Computed values

| Crystal | Space group | System | Functional | Effective mass of electrons [m0] |
|---|---|---|---|---|
| Ba2TiSnO6 | P4/mmm, tetragonal | at 8 gigapascals | PBE+U | 0.40 |
| InGa2N3 | R3, rhombohedral | - | PBE | 0.08 |